## bixbyite diindium trioxide [Ia-3, cubic], F_i–Ge_In, charge +1, spin 1/2, on the In site with 6 O at a mean 2.18 Å, about C1 symmetry, nucleus: In with 6 O at 2.10 to 2.37 Å, 2.37 Å from the atom with the most spin
HSE06 results
remark: a lower, rearranged state exists
indium-115 quadrupole coupling constant eQV_zz/h: -198 MHz
nuclear quadrupole coupling asymmetry η: 0.55
∫(ρ↑ − ρ↓) dV over the atom's Voronoi cell: -0.003 electrons
N_s↑ − N_s↓ in the atom's PAW sphere: -0.002 electrons
net p-electron spin within the atom's projector augmented-wave sphere: -0.003 electrons

## InGaZnO4 (indium gallium zinc oxide) [P2/m, monoclinic], point defect N_i, Ga and Zn ordered in rows, charge +2, spin 1/2, about Cs symmetry, nucleus: In with 6 O at 2.11 to 2.23 Å, 4.46 Å from the atom with the most spin, mean of 2 alike
HSE06 results
remark: the sign means little, as η is near 1
indium-115 quadrupole coupling constant eQV_zz/h: 181 MHz
nuclear quadrupole coupling asymmetry η: 1